Computed values

[DFT-HSE06] B4 ZnO, Cu–Si complex (Cu_Zn–Si_Zn), charge +2, spin 1/2, about C1 symmetry, nucleus: Zn with 4 O at 1.96 to 2.00 Å, 3.18 Å from the atom with the most spin: ⁶⁷Zn quadrupolar coupling constant CQ = 4.74 MHz, nuclear quadrupole coupling asymmetry η = 0.81, Voronoi spin population of the atom = 0.005 electrons, spin-up minus spin-down p occupation in the atom's PAW sphere = 0.001 electrons, atomic d spin population ρd (PAW sphere) = 0.003 electrons
[DFT-HSE06] beta-Ga₂O₃, Al–Li complex (Al_Ga–Li_Ga), charge +1, spin 3/2, on the Ga site with 4 O at a mean 1.84 Å and the Ga site with 6 O at a mean 2.00 Å, about C1 symmetry, nucleus: O with 2 Ga at 1.89 to 2.01 Å and 1 Li at 1.93 Å, 3.05 Å from the atom with the most spin (remark: the ground state is unsure): spin-up minus spin-down p occupation in the atom's PAW sphere = 0.665 electrons
[rev-vdW-DF2] SiHCl₃ on Si-terminated C54 TiSi₂(111) with preadsorbed N(CH₃)₂ (3.7 nm⁻²), in-plane cell area 1.36 nm²: length of the Cl–Si bond in the adsorbed state = 2.05 Å, length of the Si–H bond in the adsorbed state = 1.48 Å
[DFT-HSE06] regular Si-Si bond with added H and F near the interface of SiO2 on Si(001) (model 3), 1.6 Å from interface 1 on the Si side (remark: one site in one model; the defect moves or rebonds away from this site; its depth differs with its charge): net spin magnetic moment in charge state +1 = 1 μ_B, highest Hirshfeld atomic spin density, on Si, q = +1 = 0.54 μ_B
[DFT-r2SCAN] amorphous Ga-Zn-O with Ga:Zn = 1:2, O atom (bonded to 1 Ga and 3 Zn at 1.88 to 2.09 Å), melt-quench model no. 3, without defects (remark: such values missed their lab check; a learned potential made the glass): nuclear quadrupole coupling constant C_Q of ¹⁷O = -2.60 MHz, asymmetry parameter of the nuclear quadrupole interaction = 0.69
[RPBE at r²SCAN's lattice] zinc-blende InP (space group F-43m), Be on In's site next to P on In's site, charge -1, Cs symmetry, local vibrational mode: the highest of 13 found about its light atoms (remark: further local modes may be missing; the cell may be too small): harmonic vibrational frequency (64-site supercell, single k-point) = 497 cm⁻¹
[rev-vdW-DF2] (2×1)-O on Mo(110), 0.5 ML, threefold hollow adsorption, band of the antisymmetric Mo-N stretch of NH2 bonded to two Mo (one mode per cell) at the reacting site after the step NH3 → NH2* + H* (NH3 dissociates at a bond to H), in-plane cell area of 1.1 nm² (remark: not checked against measurements; the product may have lower forms): infrared intensity per cell for polarization perpendicular to the surface = 0.0 km/mol
[DFT-PBEsol] (Sc, Mo) co-doped monoclinic Hf₀.₅Zr₀.₅O₂ (P21/c) with 12.5% Sc and 6.25% Mo on the cation sites, zero external stress, random alloy modelled by one Hf₁₃Zr₁₃Sc₄Mo₂O₆₄ SQS (remark: not checked against measurements): smallest of the three pseudocubic lattice parameters = 5.091 Å, middle pseudocubic lattice parameter = 5.177 Å, length of the longest pseudocubic cell edge = 5.258 Å